Calculated properties

Nb3N in Cmcm by DFT (r2SCAN) => density 7.99 g/cm³, energy above competing phases 218 meV/atom, cohesive energy 6.59 eV/atom, states at Fermi level 0.63 per eV per atom
HfNbMn3Ga in P63mc by DFT (r2SCAN) => net moment 0.00 μB per atom